Calculated properties

hexagonal intermetallic Li2CdSn (P-6m2, no. 187) by DFT (r2SCAN) => theoretical band gap 0.00 eV